Simulation summary

## H⁻ production by DEA to gas-phase TeH(NiPr2) with Te(NiPr2) as the neutral fragment
PBE0-D3(BJ)//ωB97X-D3(BJ) results
remark: not checked against measurements
0 K thermochemical limit for the reaction: 1.77 eV

## single Al atom adsorbed on V(110)
r2SCAN+rVV10 results
remark: this method missed its lab check on metal adatoms; the slab's magnetism may be an artefact
adsorption energy relative to the free atom (negative = bound): -3.704 eV

## In-Ga-Zn oxide (amorphous, 2:1:3 metal atomic ratio), Zn atom (bonded to 4 O; 3.46 Å from the defect) at an O vacancy holding one H (charge +1; as H on metal; the missing O was bonded to 1 In, 1 Ga and 2 Zn; nearest metals Zn at 1.8 Å, Zn at 1.9 Å, In at 2.2 Å, Ga at 2.3 Å and Zn at 3.4 Å)
r2SCAN meta-GGA results
remark: such values missed their lab check; a learned potential made the glass
QCC C_Q for Zn-67: 23.9 MHz
quadrupolar asymmetry parameter ηQ: 0.12

## hydroxylated wurtzite ZnO(0001), with 5.6 bridging OH per nm², ordered monolayer of the silanetriol C10H7F17O3Si (O-H* + R-Si(OH)3 → O-Si(OH)2R* + H2O, R = 1H,1H,2H,2H-perfluorodecyl), 2.77 molecules/nm², 1 per cell
rev-vdW-DF2 results
remark: this kind of calculation missed its lab check; the polar slab has an unscreened field; the silanes aren't cross-linked; protons moved, so the layer isn't quite the equation's product; includes a rearrangement of the surface
SAM thickness (uncoated surface's top atom to molecules' top atom, H atoms excluded): 12.0 Å

## gaseous SnCl2(thf), name: dichloro(tetrahydrofuran)tin
G0W0@ωB97X-D3(BJ)//ωB97X-D3(BJ) results
remark: not checked against measurements
negative of the energy of occupied level 14 relative to vacuum, counted from the highest, degenerate levels grouped: 15.8 eV
negative of the energy of occupied level 15 relative to vacuum, counted from the highest, degenerate levels grouped: 16.0 eV
negative of the energy of occupied level 16 relative to vacuum, counted from the highest, degenerate levels grouped: 18.0 eV
negative of the energy of occupied level 17 relative to vacuum, counted from the highest, degenerate levels grouped: 20.6 eV
negative of the energy of occupied level 18 relative to vacuum, counted from the highest, degenerate levels grouped: 23.5 eV
negative of the energy of occupied level 19 relative to vacuum, counted from the highest, degenerate levels grouped: 23.9 eV

## monoclinic HfO2 [P21/c], N on O's site next to Ta on Hf's site, charge -1, spin 1/2, on the O site with 4 Hf at a mean 2.20 Å, about C1 symmetry, nucleus: O with 2 Hf at 2.03 to 2.12 Å and 1 Ta at 2.09 Å, 2.09 Å from the atom with the most spin
r2SCAN on HSE06 geometries results
remark: the sign means little, as η is near 1
quadrupolar coupling constant χ of oxygen-17: -1.27 MHz

## reaction Rh(EtCp)(CO)2* → Rh(CO)2* + (EtCp)* on Rh(111) precovered with 1.3 (EtCp) per nm², A = 1.57 nm²
harmonic transition-state theory on r2SCAN+rVV10//rev-vdW-DF2 results
remark: the same calculation in rev-vdW-DF2 missed its lab check on clean surfaces' barriers; only an estimate, as no saddle converged; the slab's lower magnetic state isn't used; may be too fast, as any rise to the separated fragments isn't counted
log10 of the forward rate constant in s⁻¹ at 200 °C: 3.7
log10 of the forward rate constant in s⁻¹ at 300 °C: 5.2
log10 of the forward rate constant in s⁻¹ at 400 °C: 6.3
log10 of the reactive sticking coefficient at 300 °C, neglecting site blocking by the layer: 0.0

## the reaction SiClF2* → SiClF* + F* on Co/Si-terminated CoSi2(110)
optB88-vdW//rev-vdW-DF2 results
remark: not checked against measurements
ΔrE for separately adsorbed species: 0.35 eV

## bare C54-TiSi2(001), surface Ti atom (bonded to 8 Si, and to C of the adsorbate; 0.1 Å below the adsorbate-free surface's top heavy atom; one of 2 alike) beside intact adsorbed CF, coverage 0.64 per nm²
r2SCAN ΔSCF on r2SCAN+rVV10 geometries results
remark: its lab check passed, but had no case like this; the thin slab distorts; the surface is metastable, as it has a lower form; its calibration, in a metal, may not carry over; at best metastable, as a reacted form is lower
Ti 2p3/2 binding energy (referenced to the Fermi level, calibrated to one measured line): 453.78 eV

## silicon (100) surface, initially bare with p(2×2) buckled dimers, with 8.5 × 10¹⁴ I atoms/cm² adsorbed, cell area 1.18 nm²
r2SCAN+rVV10 results
remark: a rebuilt layer, which a real surface needn't reach
mean q_Bader(Si) before modification, lifted surface Si bonded to 3 added I atoms: 0.32 e
Bader charge after modification (mean), lifted surface Si bonded to 3 added I: 1.23 e
mean Si–Si back-bond length before modification (intact bonds, lifted surface Si bonded to 3 added I): 2.338 Å
bond length d_avg after modification (unbroken backbonds to Si neighbors, lifted surface Si coordinated to 3 added I): 2.449 Å

## elementary step Hf(NH2)I4* → HfI4* + NH2* on HfN(100) with mixed Hf/N termination
rev-vdW-DF2 results
remark: this method puts whole depositions too far uphill
ΔrE for separately adsorbed species: -0.08 eV

## near-interfacial V_O in an amorphous La2O3/HfO2 bilayer, both layers amorphous, 0.5 Å from interface 1 in a-La2O3, coordinated by 1 Hf and 3 La
r2SCAN meta-GGA results
remark: one site in one model; one charge is only metastable; the glass itself may hold the carrier; the same calculation in HSE06 missed its lab check
-1/-2 CTL referenced to the VBM of amorphous La2O3: 3.85 eV

## shorted parallel-plate capacitor made of (0001)-oriented WZ ZnO and (111)-oriented, nitrogen-terminated HfN electrodes, 8-cation-layer film, NaCl-type HfN coherently strained to it, single domain, atomically abrupt interfaces, polarization pointing from layer 1 to the last layer
r2SCAN+rVV10 results
remark: not checked against measurements; an electrode reconstructed
mean net Bader charge on the cations of cation layer 7: 1.27 e
mean net Bader charge on the cations of cation layer 8: 1.24 e

## CoFe [Pm-3m], in shear on (110) along [1-11], other stresses relaxed
r2SCAN meta-GGA results
remark: not checked against measurements
engineering shear strain γm corresponding to the stress maximum: 21 %

## F interstitial in amorphous In-Ga-Zn-O (In:Ga:Zn = 1:1:4), site mean
HSE06 hybrid DFT results
remark: a learned potential made the glass; not checked against measurements; a lower hop is often missed; one hop doesn't show how mobile it is
smallest single-hop migration energy barrier for F at charge -1: 0.80 eV

## hydrogenated a-SiC containing 42 atom % H (Si40C44H60 supercell), reaction Si-C + H2S → Si-SH + H-C of one molecule with one Si-C bond, at one 1.89 Å bond picked for a low product, with the attacked Si bonded to 4 C, and the leaving C to 1 H and 3 Si at angles of 84°, 113° and 116° to the bond, with the molecule beside it, before it reacts
r2SCAN+rVV10 results
remark: the glass is a bond-switching model
q_Bader(attacked Si): 2.78 e
leaving C Bader charge: -2.02 e
QTAIM charge of the molecule's S atom: 0.08 e
Bader charge on the transferred H atom: -0.06 e